Computed values

r²SCAN+rVV10 gives wurtzite GaN containing 4.17 at.% boron relative to total cations ((0001) film, in-plane biaxial strain +1%, a single quasi-random Ga46B2N48 configuration) a mean Born effective charge of Ga (perpendicular to c) of 2.64 e, a mean Born effective charge of Ga (along c) of 2.77 e, a mean Born effective charge of B (perpendicular to c) of 2.42 e, a mean Born effective charge of B (along c) of 2.38 e, a mean Born effective charge of N (perpendicular to c) of -2.63 e and a mean Born effective charge of N (along c) of -2.75 e. r²SCAN+rVV10 predicts that wurtzite GaN co-doped with Be (16.7% of cation sites) and Zr (16.7% of cation sites) (σ = 0, single SQS configuration, Ga32Be8Zr8N48) has a mean Born effective charge of Ga (perpendicular to c) of 2.69 e, a mean Born effective charge of Ga (along c) of 2.80 e, a mean Born effective charge of Be (perpendicular to c) of 1.87 e, a mean Born effective charge of Be (along c) of 1.93 e, a mean Born effective charge of Zr (perpendicular to c) of 3.91 e and a mean Born effective charge of Zr (along c) of 4.54 e.